Calculated properties

monoclinic cesium diuranate [No. 12], neutral Vac(O) defect (4-fold site), supercell size: 33 atoms by PBEsol => largest atomic spin magnetic moment 0.750 Bohr magnetons
rhombohedral MgYAu4Zn2 [No. 166], Sc(Y) defect, 1 out of 4 by HSE06 => energy of substitution 0.35 eV